Calculated properties

MnKSbI<sub>6</sub> (P312) by r2SCAN with spin–orbit coupling → magnetocrystalline anisotropy K 0.020 MJ/m³, magnetocrystalline anisotropy (MCA) 0.047 meV per magnetic atom
Mn<sub>2</sub>Ca<sub>2</sub>C<sub>3</sub> (C2/m) by r2SCAN with spin–orbit coupling → magnetocrystalline anisotropy K 0.34 MJ/m³, magnetocrystalline anisotropy (MCA) 0.097 meV per magnetic atom
Au<sub>3</sub>Cr (Pmmn) by r2SCAN with spin–orbit coupling → magnetocrystalline anisotropy K 0.70 MJ/m³, magnetocrystalline anisotropy (MCA) 0.30 meV per magnetic atom
ZnRb<sub>2</sub>F<sub>6</sub> (Fm-3m) by r2SCAN with spin–orbit coupling → magnetocrystalline anisotropy K -0.0063 MJ/m³, magnetocrystalline anisotropy (MCA) -0.0060 meV per magnetic atom